Computed values

Within r2SCAN, the Ru-Co-Ag compound Ru$_2$Co$_2$Ag (space group No. 107) (remark: doubtful) is found to have an average volume per atom of 13 Å3/atom.

Within HSE06, the zirconium tungsten carbide Zr$_2$WC$_2$ (space group No. 127) is found to have a bulk modulus of 240 GPa.

Within HSE06, YCoGe2 (space group Cmcm) is found to have an average DOS within approximately ±0.2 eV of the Fermi level of 0.330 states/eV per atom, a Hill shear modulus of 50.63 GPa, a Hill Young's modulus E$_H$ of 132.8 GPa, a Poisson's ratio ν$_H$ in the Hill approximation of 0.311, a speed of sound (longitudinal, polycrystalline) of 5.132 km/s and a shear sound speed (polycrystalline) of 2.687 km/s.

Within MACE-MPA-0 (machine-learned potential), Al$_4$B$_3$P$_3$As$_4$ (space group No. 160) is found to have a Hill shear modulus of 29.98 GPa, a Hill Young's modulus E$_H$ of 79.95 GPa, a second-order elastic constant C$_{11}$ of 112.5 GPa, a second-order elastic constant C$_{12}$ of 59.25 GPa, a second-order elastic constant C$_{13}$ of 55.58 GPa and a second-order elastic constant C$_{33}$ of 161.6 GPa.